Computed values

Formula	Space group	Theory	Result
AgSO<sub>3</sub>F	P2<sub>1</sub>	r2SCAN + spin-orbit coupling	r2SCAN E<sub>g</sub> w/ SOC 2.90 eV
GaPO3Se	P1	DFT-r2SCAN	C<sub>44</sub> 18.4 GPa; C<sub>55</sub> 26.7 GPa; C<sub>66</sub> 21.9 GPa; C<sub>14</sub> 12.6 GPa; C<sub>15</sub> -2.5 GPa; C<sub>16</sub> -2.6 GPa
Li2CeVO4	I-4m2	r2SCAN+U	volume 11 A^3/atom
NbMo<sub>2</sub>Cr	F-43m	DFT-r2SCAN	abs. cross section per particle volume (small sphere in water, 400–700 nm) 8.8 μm²/μm³; abs. cross section per particle volume (small sphere in water, 700–1350 nm) 3.1 μm²/μm³